Sr2Cu2CdO2Se2 in I4/mmm by PBEsol -> volume 18 Å³/atom